First-principles data

c-silicon, Bi(Si)-Bi(Si) complex, charge 0, atom: Bi with 6 Si at 2.59 to 3.16 Å and 1 Bi at 3.19 Å, part of the defect by PBEsol ΔSCF on r2SCAN geometries (remark: such values missed their lab check, which had only other elements; one k-point can split like atoms by about 0.3 eV; the frozen core may make Bi's shifts too large) → Bi 4f binding energy minus that of bismuth substituting for silicon in charge state +1 -0.79 eV